When Na₂SbAsO₆ in R3, No. 146 is calculated with HSE06, the computed smallest direct gap is 5.04 eV. We ran r2SCAN+rVV10 on LiSrAs in Pnma and found that its computed smallest direct gap is 1.44 eV. When Li2ZnMo2O8 in P1 is calculated with r2SCAN+U, the computed smallest direct gap is 4.16 eV. When RbInSe₂ (rubidium indium diselenide) in I-42d, No. 122 is calculated with HSE06, the computed smallest direct gap is 2.21 eV and the computed E_g^SOC is 2.17 eV. When MgZn2Be2Te5 in I-4m2 is calculated with r2SCAN, the computed smallest direct gap is 2.03 eV. When ThSn₂O₄ in I4/mmm, No. 139 is calculated with HSE06, the computed smallest direct gap is 2.22 eV. We ran HSE06 on Na2Si4O9 in P21/c and found that its computed smallest direct gap is 6.69 eV. We ran HSE06 on SnTa₂O₆ in P2₁/m, No. 11 and found that its computed smallest direct gap is 4.13 eV. When Zn₄Se₃Br₂ in I-4m2, No. 119 is calculated with HSE06, the computed smallest direct gap is 2.97 eV. When YGaSe2 in R-3m is calculated with r2SCAN+D4, the computed smallest direct gap is 1.99 eV. We ran HSE06 on K₂VSeO₅F in P2₁/c, No. 14 and found that its computed smallest direct gap is 4.73 eV and its computed E_g^SOC is 4.67 eV. We ran HSE06 on SrHPO₄ (strontium hydrogen phosphate) in P-1, No. 2 and found that its computed smallest direct gap is 7.26 eV, its ρ is 3.61 g/cm3 and its E_hull (compound itself excluded from the hull) is 46 meV/atom. When SrHPO4 (phase not stated) is measured, the density is 3.544 g/cm³ (288 K).